Crystal	Space group	Theory	Mean density of states in a window of roughly ±0.4 eV centred on E_F [states/eV per atom]
Ba4Pd4Li3AuZn4	R3m	AM05	0.507